DFT results

LiTl2SnI5 in Cmc21 was studied in r2SCAN+rVV10, where its average QTAIM charge of Li equals 0.89 e, its average QTAIM charge of Tl equals 0.62 e, its average QTAIM charge of Sn equals 0.98 e and its average QTAIM charge of I equals -0.62 e.
Within r2SCAN+rVV10, Ag2Br3 in C2/m is found to have an average QTAIM charge of Ag of 0.60 e and an average QTAIM charge of Br of -0.40 e.
Cs2LiLuCl6 in Fm-3m was studied in r2SCAN+rVV10, where its average QTAIM charge of Cs equals 0.87 e, its average QTAIM charge of Li equals 0.92 e, its average QTAIM charge of Lu equals 2.13 e and its average QTAIM charge of Cl equals -0.80 e.
Within r2SCAN+U, PbInNpCl6 in P-31c is found to have an average QTAIM charge of Pb of 1.34 e, an average QTAIM charge of In of 0.85 e, an average QTAIM charge of Np of 2.11 e and an average QTAIM charge of Cl of -0.72 e.
Within r2SCAN meta-GGA, Ca2VN3 in C2/c is found to have an average QTAIM charge of Ca of 1.50 e, an average QTAIM charge of V of 1.88 e and an average QTAIM charge of N of -1.62 e.
Within r2SCAN+rVV10, C2H14N6O6P2Zn in Fdd2 is found to have an average QTAIM charge of Zn of 1.39 e, an average QTAIM charge of C of 1.85 e, an average QTAIM charge of P of 3.66 e, an average QTAIM charge of O of -1.53 e, an average QTAIM charge of N of -1.33 e and an average QTAIM charge of H of 0.34 e.
Within r2SCAN meta-GGA, K3CeF7 in Cm is found to have an average QTAIM charge of K of 0.90 e, an average QTAIM charge of Ce of 2.63 e and an average QTAIM charge of F of -0.76 e.
Ni2AuSi4 in R-3m was studied in r2SCAN meta-GGA, where its average QTAIM charge of Ni equals -0.93 e, its average QTAIM charge of Au equals -0.56 e and its average QTAIM charge of Si equals 0.61 e.
La3ZnSi2 in Pnma was studied in r2SCAN meta-GGA, where its average QTAIM charge of La equals 1.24 e, its average QTAIM charge of Zn equals -0.54 e and its average QTAIM charge of Si equals -1.59 e.
Within r2SCAN meta-GGA, Y2AgGe in P21/m is found to have an average QTAIM charge of Y of 1.60 e, an average QTAIM charge of Ag of -1.37 e and an average QTAIM charge of Ge of -1.83 e.
Within r2SCAN+U, MgMn4O8 in C2/m is found to have an average QTAIM charge of Mg of 1.74 e, an average QTAIM charge of Mn of 1.93 e and an average QTAIM charge of O of -1.18 e.
Ba5Er8Zn4O21 in I4/m was studied in r2SCAN meta-GGA, where its average QTAIM charge of Ba equals 1.53 e, its average QTAIM charge of Er equals 2.15 e, its average QTAIM charge of Zn equals 1.24 e and its average QTAIM charge of O equals -1.42 e.
La3GeS2 in P-3m1 was studied in r2SCAN+rVV10, where its average QTAIM charge of La equals 1.60 e, its average QTAIM charge of Ge equals -1.81 e and its average QTAIM charge of S equals -1.49 e.
CaPd7 in Fm-3m was studied in r2SCAN meta-GGA, where its average QTAIM charge of Ca equals 1.31 e and its average QTAIM charge of Pd equals -0.19 e.
Within r2SCAN meta-GGA, TlCdGaF6 in Imma is found to have an average QTAIM charge of Tl of 0.92 e, an average QTAIM charge of Cd of 1.52 e, an average QTAIM charge of Ga of 2.20 e and an average QTAIM charge of F of -0.77 e.
ZrNiGe in Pnma was studied in r2SCAN meta-GGA, where its average QTAIM charge of Zr equals 1.55 e, its average QTAIM charge of Ni equals -0.50 e and its average QTAIM charge of Ge equals -1.05 e.
Within r2SCAN+U, YCrWO6 in Pna21 is found to have an average QTAIM charge of Y of 2.29 e, an average QTAIM charge of Cr of 1.92 e, an average QTAIM charge of W of 3.20 e and an average QTAIM charge of O of -1.23 e.
Within r2SCAN meta-GGA, Ti2AgAl3 in R-3m is found to have an average QTAIM charge of Ti of 1.04 e, an average QTAIM charge of Ag of -2.63 e and an average QTAIM charge of Al of 0.18 e.
Within r2SCAN meta-GGA, RbPd(SO4)2 in P-1 is found to have an average QTAIM charge of Rb of 0.92 e, an average QTAIM charge of Pd of 1.26 e, an average QTAIM charge of S of 4.03 e and an average QTAIM charge of O of -1.28 e.
LiTlSnBr4 in P21/m was studied in r2SCAN+rVV10, where its average QTAIM charge of Li equals 0.89 e, its average QTAIM charge of Tl equals 0.71 e, its average QTAIM charge of Sn equals 1.20 e and its average QTAIM charge of Br equals -0.70 e.
POCl2F in P21/c was studied in r2SCAN+rVV10, where its average QTAIM charge of P equals 3.48 e, its average QTAIM charge of O equals -1.46 e, its average QTAIM charge of Cl equals -0.60 e and its average QTAIM charge of F equals -0.82 e.
BaSrSnGe in Amm2 was studied in r2SCAN meta-GGA, where its average QTAIM charge of Ba equals 1.15 e, its average QTAIM charge of Sr equals 1.33 e, its average QTAIM charge of Sn equals -1.17 e and its average QTAIM charge of Ge equals -1.31 e.
ThPtH in P21/m was studied in r2SCAN meta-GGA, where its average QTAIM charge of Th equals 2.02 e, its average QTAIM charge of Pt equals -1.36 e and its average QTAIM charge of H equals -0.66 e.
(NH4)(N3) in Pmna was studied in r2SCAN+rVV10, where its average QTAIM charge of N equals -0.50 e and its average QTAIM charge of H equals 0.50 e.
Zr6TaZn5 in Immm was studied in r2SCAN meta-GGA, where its average QTAIM charge of Zr equals 1.08 e, its average QTAIM charge of Ta equals -1.12 e and its average QTAIM charge of Zn equals -1.07 e.
Within r2SCAN meta-GGA, MgGaF5 in Immm is found to have an average QTAIM charge of Mg of 1.82 e, an average QTAIM charge of Ga of 2.25 e and an average QTAIM charge of F of -0.81 e.
Within r2SCAN+U, EuCu(CO3)2 in C2/c is found to have an average QTAIM charge of Eu of 2.06 e, an average QTAIM charge of Cu of 0.95 e, an average QTAIM charge of C of 2.37 e and an average QTAIM charge of O of -1.29 e.
Within r2SCAN+rVV10, KNp2Se6 in Immm is found to have an average QTAIM charge of K of 0.82 e, an average QTAIM charge of Np of 1.83 e and an average QTAIM charge of Se of -0.75 e.
Within r2SCAN+U, Ti2O3F in Pnnm is found to have an average QTAIM charge of Ti of 2.26 e, an average QTAIM charge of O of -1.26 e and an average QTAIM charge of F of -0.76 e.
Within r2SCAN+rVV10, Cd(NH3)2I2 in C2/m is found to have an average QTAIM charge of Cd of 1.07 e, an average QTAIM charge of N of -1.16 e, an average QTAIM charge of H of 0.42 e and an average QTAIM charge of I of -0.62 e.
SrMgZn in P4/nmm was studied in r2SCAN meta-GGA, where its average QTAIM charge of Sr equals 1.25 e, its average QTAIM charge of Mg equals 1.10 e and its average QTAIM charge of Zn equals -2.35 e.
Within r2SCAN meta-GGA, Y2PdZn3 in Pmm2 is found to have an average QTAIM charge of Y of 1.69 e, an average QTAIM charge of Pd of -1.36 e and an average QTAIM charge of Zn of -0.67 e.